DFT results

[ωB97M-V//ωB97X-D3(BJ)] gaseous SnMe3F, name: fluorotrimethyltin (remark: not checked against measurements; the ion is at best metastable; a dipole-bound anion wouldn't show in this basis): adiabatic electron affinity Eea = -0.21 eV
[ωB97M-V//ωB97X-D3(BJ)] gaseous AcOEt, name: ethyl acetate (remark: not checked against measurements; the ion is at best metastable): adiabatic electron affinity (optimised anion fragmented but still loosely held together) = -0.35 eV
[PBE0-D3(BJ)//ωB97X-D3(BJ)] gaseous ZrCp2Cl, name: chlorobis(cyclopentadienyl)zirconium (remark: not checked against measurements; a ground state's spin is unsure): adiabatic electron affinity Eea = 0.45 eV, vertical detachment energy of the anion = 0.54 eV
[ωB97M-V//ωB97X-D3(BJ)] gaseous AuI, name: gold monoiodide (remark: not checked against measurements): adiabatic electron affinity Eea = 2.00 eV